Calculated properties

Formula; Symmetry; Case; Theory; Result
SrLiSn; P63/mmc; -; MACE-MPA-0 (machine-learned potential); ΔHf -0.53 eV/atom
V4Mn2Ni3O18; P-1; -; r2SCAN; largest atomic spin magnetic moment 2.860 μB
Rh2Co4Ni; Imm2; (100) in-plane biaxial strain of -1.6%; PBE; "cell parameter a 2.625 Å; cell parameter along the b axis 3.533 Å; unit-cell edge length c 17.72 Å; mass per unit volume 10.11 g/cm3; mean nearest-neighbor separation 2.430 Å; shortest bond length from Ni to its first coordination sphere 2.408 Å"
HfTa2NbC4; Pmm2; -; PET-OMAD-S (machine-learned potential); volume 11.2 Å³/atom